First-principles data

Task: estimate the r²SCAN+rVV10 result for a Hf atom (bonded to 4 N, and to 2 O of the surface) of intact adsorbed Hf(NEtMe)4 on hydroxylated (-111) surface of monoclinic ZrO2 with 4.5 bridging OH groups per nm² (coverage 0.75 × 10¹⁴ cm⁻²) (remark: at best metastable, as a reacted form is lower; a bond of the surface opens).
Answer: shortest Hf–N bond length 2.08 Å, largest bond length d(Hf–N) 2.36 Å, distance from Hf to the nearest surface O atom 2.17 Å, longest Hf–O bond length to the surface 2.42 Å and vertical distance above the highest heavy atom of the adsorbate-free surface 1.6 Å

Task: estimate the r²SCAN+rVV10 result for a Hf atom (in a molecule with no bond to the surface; bonded to 4 N) of intact adsorbed Hf(NEtMe)4 on hydroxylated α-Al2O3 (0001) facet with bridge-bonded OH at a surface concentration of 15.3/nm² (coverage 0.73 × 10¹⁴ cm⁻²).
Answer: shortest Hf–N bond length 2.02 Å, largest bond length d(Hf–N) 2.09 Å and vertical distance above the highest heavy atom of the adsorbate-free surface 3.8 Å